First-principles data

| compound | space group | case | theory | remark | result |
|---|---|---|---|---|---|
| Ga-Zn-O in the amorphous phase (Ga:Zn at. ratio 1:2) | - | Zn atom (bonded to 4 O at 1.93 to 2.02 Å), defect-free, quenched sample 7 | HSE06 on r2SCAN geometries | such values missed their lab check; a learned potential made the glass | C_Q(⁶⁷Zn) -15.1 MHz |
| antiferrodistortive SrTiO3 | - | Rh replacing Ti, net spin 1 μB at charge 0 and 0 μB at charge -1 | r2SCAN + one-dimensional multiphonon theory with HSE06 coupling | the carrier changes its orbital on the way; depends on the cell's size; may include a distortion of the host itself; from an extrapolated curve; other routes probably dominate; such values missed their lab check badly, and real capture can be far faster | direct multiphonon hole capture cross-section at 300 K, charge state -1 9.6e-16 cm² |
| α-quartz SiO2 | P3221 | Sn on Si's site next to interstitial Cu, in its lowest form at each charge | r²SCAN | the supercell may bias an open shell's anisotropy; not checked against measurements | lowest principal value of the defect elastic dipole, q = +2, Fermi energy at the valence-band maximum (expansion positive) -2.5 eV; elastic dipole P_mid (intermediate eigenvalue, positive for outward expansion of the crystal), charge +2, EF = VBM 1.3 eV; maximum eigenvalue of the elastic dipole tensor Pij for q = +2 and EF = E_VBM (positive = expansive) 9.8 eV |
| bilayer of H-WSTe (Te-W-S from the bottom) on H-WSTe (S-W-Te from the bottom) in AbA BaB stacking | - | sites lettered from the bottom, anions in capitals | rev-vdW-DF2 | not checked against measurements | interlayer shear mode of rigid layers 18.7 cm-1; layer-breathing phonon frequency with the layers treated as rigid 26.2 cm-1 |
| tetragonal PbTiO3 | - | As replacing O, on the 1b site with 1 Ti neighbours at a mean 1.76 Å | r2SCAN with HSE06 band edges | this method missed its lab check | highest stable charge state 7 e |
| Si2N2O | Cmc2_1 | pair made of B replacing Si and antisite N on the O sublattice, charge +1, spin 1/2, about C1 symmetry, nucleus: Si with 1 O at 1.60 Å and 3 N at 1.69 to 1.83 Å, 2.74 Å from the atom with the most spin | DD-PBE0 on HSE06 geometries | the isotropic part lacks core polarization | ²⁹Si isotropic hyperfine coupling constant -31.7 MHz; ²⁹Si dipolar hyperfine coupling T (A∥ = a_iso + 2T) -3.40 MHz |
| tetragonal (P42/nmc) Hf0.25Zr0.75O2 with Ga on 6.25% of the cation sites and compensating vacancies on 1.56% of the O sites | - | stress-free, one quasi-random Zr23Hf7Ga2O63 cell | LDA | not checked against measurements | ε∞ (mean) 5.42 |
| baddeleyite (ZrO2) | - | Rh replacing Zr, charge 0, spin 1/2, about C1 symmetry, nucleus: Zr with 7 O at 2.07 to 2.27 Å, 3.61 Å from the atom with the most spin | DD-PBE0 on HSE06 geometries | - | spin-up minus spin-down electron count in the atom's Voronoi cell 0.002 electrons |